A sheet of WMoSe2Te2 (Cm) (1 layer) was studied in GW (G0W0@r2SCAN), where its computed E_gap equals 2.0 eV. Within PBEsol, the (1 1 0) surface of F6PdTl2 (No. 225) (6.0 Å slab) is found to have a computed E_gap of 1.8 eV. Within HSE12s, a (001) film of Zr3Au2Zn4 (about 14 Å thick ({10-11} on the underlying hexagonal axes)) is found to have a computed E_gap of 0.0 eV. The (0 0 1) surface of hafnium monoboride (No. 63) (8.0 Å slab) was studied in HISS, where its computed E_gap equals 0.0 eV. Experiment gives bulk HfB (cubic, Fm-3m) a band gap of 0 eV (a metal, no gap). The (0 1 0) surface of AlCuSeTe (No. 9) (12.2 Å slab) was studied in WC, where its computed E_gap equals 1.3 eV. The (11-20) surface of Al2CuPtTi2 (No. 187) (8.7 Å slab) was studied in HSE06, where its computed E_gap equals 0.0 eV. Within HSE06, a film with its surfaces parallel to the (100) planes of IrNi4 (~8 Å slab cut parallel to {310} of the cubic parent structure, with Pt occupying the outermost Ni sites) is found to have a computed E_gap of 0.0 eV. The (0 0 1) surface of scheelite-type IO4Rb (12.9 Å slab) was studied in HSE06 (remark: doubtful: two programs disagree under PBEsol), where its computed E_gap equals 4.8 eV.